Simulation summary

According to HSE06 (relaxed in HSE06), the +2 charge state of a peroxide created by self-trapping of holes in a-In-Ga-O (In-to-Ga ratio of 1 to 5) (within a few angstroms of one oxygen site at the valence band top, originally bonded to gallium at 1.82 and 2.07 Å and indium at 2.08 Å, Fermi level at the conduction band bottom, relative to the film without the defect) (remark: a learned potential made the glass; not checked against measurements, and a related check on crystals missed; one site in one model) has a formation energy in charge state +2 of 4.72 eV. According to LAK on r²SCAN geometries, an In atom (bonded to 6 O; 2.96 Å from the defect) at interstitial H (charge +1; as a hydroxyl; nearest metals Ga at 2.3 Å, In at 2.6 Å, In at 2.8 Å, In at 3.0 Å and In at 3.0 Å) in amorphous indium-gallium oxide (3:1 In:Ga) (remark: such values missed their lab check, which had only other elements; a learned potential made the glass) has a ¹¹⁵In nuclear quadrupole coupling constant (C_Q) of 258 MHz.